Simulation summary

compound  space group  system  method  result
MoIr  P-3m1  -  GGA-PBEsol  ΔE_f -0.07 eV atom⁻¹
magnesium tin nitride MgSnN₂  P3m1, #156  at 16 GPa  GGA-PBE  mean atomic volume 12.9 Å³/atom
Cd2 S2 Se1 Zn1  I4̄m2, #119  -1% biaxial strain in the (001) plane  GGA-PBEsol  calculated VBM–CBM gap 0.92 eV
bcc Li  -  started as bcc  GGA-PBEsol  density of states within about 0.4 eV of the Fermi energy 0.483 states/eV per atom; total energy with respect to the face-centered cubic phase 5.77 meV/atom